## B1 ScN
r2SCANh results
energy of formation: -2.21 eV/atom
measured: formation enthalpy = -297.9 kJ/mol (NaCl type, 298 K)

## CuSbTe<sub>2</sub> (space group #62)
r2SCAN+rVV10 results
energy of formation: -0.08 eV/atom

## cesium antimonide (CsSb) (space group #62)
r2SCAN+rVV10 results
energy of formation: -0.58 eV/atom

## ordered AgGeSbSe<sub>2.5</sub>S<sub>0.5</sub> (space group #7)
r2SCAN meta-GGA results
energy of formation: -0.22 eV/atom

## LaAlF6 (space group R-3m)
r2SCAN meta-GGA results
energy of formation: -4.15 eV/atom

## ScSr<sub>2</sub>LiB<sub>4</sub>O<sub>10</sub> (space group #14)
r2SCAN meta-GGA results
energy of formation: -3.01 eV/atom

## Pr<sub>6</sub>K<sub>8</sub>Se<sub>3</sub>S<sub>12</sub> (space group #3)
r2SCAN+rVV10 results
energy of formation: -1.92 eV/atom

## TaZr<sub>3</sub>O<sub>3</sub>NS<sub>4</sub> (space group #4)
r2SCAN meta-GGA results
energy of formation: -2.37 eV/atom

## ReB2-type MnB2 (space group P63/mmc)
r2SCAN meta-GGA results
energy of formation: -0.23 eV/atom
measured: MnB2 (P6/mmm): formation enthalpy = -94.2 kJ/mol (298 K)

## Co<sub>3</sub>Pb<sub>2</sub>BaGe<sub>3</sub>O<sub>12</sub> (space group #173)
r2SCAN+U results
energy of formation: -1.78 eV/atom

## Cr2SiTe4 (space group Fd-3m)
r2SCAN meta-GGA results
energy of formation: -0.21 eV/atom

## 1T-TaSe<sub>2</sub>
rev-vdW-DF2 results
energy of formation: -0.80 eV/atom